Computed values

| formula | symmetry | system | theory | remark | kink formation energy [meV] | mean distance between thermal kinks (estimated at 25 °C for independent kinks) [nm] | mean distance between thermal kinks (estimated at 200 °C for independent kinks) [nm] | mean distance between thermal kinks (estimated at 400 °C for independent kinks) [nm] |
|---|---|---|---|---|---|---|---|---|
| Rh | Fm3̄m | kink in the {100}-microfaceted close-packed step (A step) on the (111) surface, using the kinked (15 13 23) surface without reconstruction, kink separation 12.0 Å, terraces of width 8.7 Å | DFT (PBEsol) | the same calculation in r2SCAN+rVV10 missed its lab check; not converged with the slab's thickness or the k-mesh | 236 | 1300 | 43 | 8.0 |
| Ir | Fm3̄m | kink in the {100}-microfaceted close-packed step (A step) on the (111) surface, using the kinked (9 7 13) surface without reconstruction, kink separation 6.8 Å, terraces of width 9.1 Å | LDA on rescaled PBEsol geometries | the same calculation in r2SCAN+rVV10 missed its lab check; not converged with the slab's thickness or the k-mesh | 294 | 13000 | 180 | 22 |